First-principles data

| compound | space group | method | remark | magnetization M [μB per atom] |
|---|---|---|---|---|
| Fe4HfP2 | P42/mnm | r²SCAN | - | 1.3 |
| Y12MgNi6 | Im-3 | r²SCAN | the magnetic order is undecided | 0.1 |
| F5LiZn2 | Cmcm | r²SCAN | - | 0.0 |
| CdSr4Tl3 | I4/mmm | PBEsol | - | 0.0 |